First-principles data

PBEsol on HSE06 geometries predicts that the P_Si-Ge_Si complex in alpha-quartz silicon(IV) oxide (charge 0, spin 1/2, about C1 symmetry, nucleus: P with 4 O at 1.49 to 1.55 Å, part of the defect, 3.17 Å from the atom with the most spin) (remark: this charge is never the stable one) has a net spin on the atom (in its Voronoi cell) of 0.012 electrons.
PBEsol on HSE06 geometries predicts that the v_N-Si_N complex in beta-trisilicon tetranitride (charge -1, spin 1/2, on the N site with 3 Si at a mean 1.74 Å and the N site with 3 Si at a mean 1.74 Å, about C1 symmetry, nucleus: Si with 3 N at 1.74 to 1.78 Å and 1 Si at 2.21 Å, 4.73 Å from the atom with the most spin) (remark: this charge is never the stable one) has a net spin on the atom (in its Voronoi cell) of 0.100 electrons.
r2SCAN on HSE06 geometries gives interstitial N next to interstitial N in monoclinic HfO2 [P21/c] (charge +1, spin 1/2, about C1 symmetry, nucleus: Hf with 7 O at 2.04 to 2.52 Å and 2 N at 2.12 to 2.64 Å, 2.12 Å from the atom with the most spin) (remark: this charge is never the stable one) a net spin on the atom (in its Voronoi cell) of 0.013 electrons.
HSE06 gives Scᵢ in diamond cubic elemental silicon (charge 0, spin 3/2, about Td symmetry, nucleus: Si with 4 Si at 2.35 Å, 9.73 Å from the atom with the most spin, mean of 12 alike) (remark: the ground state is unsure; sensitive to the k-mesh) a net spin on the atom (in its Voronoi cell) of 0.003 electrons and a net s spin on the atom (in its PAW sphere) of 0.001 electrons.
PBEsol on HSE06 geometries gives a vacancy of C next to interstitial H in 3C-SiC [F-43m] (3C polytype, charge 0, spin 1/2, about C2v symmetry, nucleus: Si with 1 H at 1.63 Å and 3 C at 1.87 to 1.89 Å, with the most spin, mean of 2 alike) (remark: another electronic state than HSE06's) a net spin on the atom (in its Voronoi cell) of 0.012 electrons.
r2SCAN on HSE06 geometries gives the Hᵢ-B_Ge complex in zinc-blende SiGe [F-43m] (an ordered alloy, charge -1, spin 1/2, about C3v symmetry, nucleus: Si with 4 Ge at 2.40 to 2.41 Å, 6.79 Å from the atom with the most spin, mean of 3 alike) (remark: this charge is never the stable one; probably depends on the cell's size) a net spin on the atom (in its Voronoi cell) of 0.002 electrons.
r2SCAN on HSE06 geometries predicts that P on Si's site in HfSiO4 [I41/amd] (charge 0, spin 1/2, about C2 symmetry, nucleus: P with 4 O at 1.60 to 1.68 Å, part of the defect and with the most spin) (remark: this charge is never the stable one) has a net spin on the atom (in its Voronoi cell) of 0.478 electrons.
HSE06 predicts that N_O in rutile tin(IV) oxide [P4₂/mnm] (charge +1, spin 1, about Cs symmetry, nucleus: Sn with 5 O at 2.00 to 2.07 Å and 1 N at 2.16 Å, 2.16 Å from the atom with the most spin) (remark: this charge is never the stable one) has a net spin on the atom (in its Voronoi cell) of -0.005 electrons, a net s spin on the atom (in its PAW sphere) of -0.009 electrons, a net p spin on the atom (in its PAW sphere) of -0.010 electrons, a net d spin on the atom (in its PAW sphere) of 0.005 electrons and a net f spin on the atom (in its PAW sphere) of 0.004 electrons.
HSE06 predicts that N on O's site in ZrSiO4 [I41/amd] (charge 0, spin 1/2, about Cs symmetry, nucleus: Si with 3 O at 1.62 Å and 1 N at 1.71 Å, 1.71 Å from the atom with the most spin) has a net spin on the atom (in its Voronoi cell) of 0.014 electrons, a net s spin on the atom (in its PAW sphere) of -0.004 electrons, a net p spin on the atom (in its PAW sphere) of -0.005 electrons and a net d spin on the atom (in its PAW sphere) of 0.009 electrons.
DD-PBE0 on HSE06 geometries gives Al_Zr in hafnium zirconate [Pc] (polar orthorhombic phase, Hf and Zr in alternate (001) planes, charge +1, spin 1, about C1 symmetry, nucleus: Hf with 7 O at 2.09 to 2.21 Å, 2.17 Å from the atom with the most spin) (remark: a lower, rearranged state exists) a net spin on the atom (in its Voronoi cell) of -0.012 electrons.
DD-PBE0 on HSE06 geometries gives the Oᵢ-Oᵢ complex in monoclinic zirconium(IV) oxide (charge +1, spin 1/2, about C1 symmetry, nucleus: Zr with 8 O at 2.10 to 2.28 Å, 2.22 Å from the atom with the most spin) a net spin on the atom (in its Voronoi cell) of -0.011 electrons.
PBEsol on HSE06 geometries gives Nᵢ in zinc-blende gallium monoarsenide [F-43m] (charge 0, spin 1/2, about C2v symmetry, nucleus: Ga with 4 As at 2.46 to 2.49 Å, 6.28 Å from the atom with the most spin, mean of 2 alike) a net spin on the atom (in its Voronoi cell) of 0.008 electrons.
DD-PBE0 on HSE06 geometries gives Pᵢ in cubic gallium monophosphide (charge 0, spin 1/2, about Cs symmetry, nucleus: P with 4 Ga at 2.36 to 2.39 Å, 3.12 Å from the atom with the most spin, mean of 2 alike) a net spin on the atom (in its Voronoi cell) of 0.024 electrons.
r2SCAN on HSE06 geometries predicts that C on O's site in MgO [Fm-3m] (charge 0, spin 1, about D3d symmetry, nucleus: C with 6 Mg at 2.18 Å, part of the defect and with the most spin) has a net spin on the atom (in its Voronoi cell) of 1.442 electrons.